{"formula": "AgInSTe", "sg": "Cc, no. 9", "xc": "PBEsol", "bulk modulus [GPa]": 52}
{"formula": "MgMoO₄", "sg": "P2₁/c, no. 14", "xc": "HISS", "bulk modulus [GPa]": 19}
{"formula": "Ta₃Cu", "sg": "P4/mmm, no. 123", "xc": "PBEsol", "bulk modulus [GPa]": 200}
{"formula": "BaNiZnCl₆", "sg": "P312, no. 149", "xc": "HSE06", "bulk modulus [GPa]": 36}
{"formula": "BaIr₂O₆", "sg": "P3̄1m, no. 162", "xc": "LDA", "bulk modulus [GPa]": 103}
{"formula": "Sc₃RuAg₂", "sg": "P4/mmm, no. 123", "xc": "HSE06", "bulk modulus [GPa]": 98}
{"formula": "CaLaPt2Zn2", "sg": "P-3m1", "xc": "r2SCAN", "bulk modulus [GPa]": 73}
{"formula": "Hf₃Zr₂TiAu₃Cu₃", "sg": "Cmm2, no. 35", "xc": "PBEsol", "remark": "doubtful: it relaxed to a cell whose proportions differ from the given one's by over 8%", "bulk modulus [GPa]": 145}
{"formula": "Sr₃CaS₂O₂", "sg": "P4/mmm, no. 123", "xc": "PBEsol", "bulk modulus [GPa]": 66}
{"formula": "BaSnWO₆", "sg": "P312, no. 149", "xc": "LDA", "bulk modulus [GPa]": 93}
{"formula": "TaNi", "sg": "Cmcm, no. 63", "xc": "HSE12s", "bulk modulus [GPa]": 235}
{"formula": "LaAuO", "sg": "P4/nmm, no. 129", "xc": "HISS", "bulk modulus [GPa]": 77}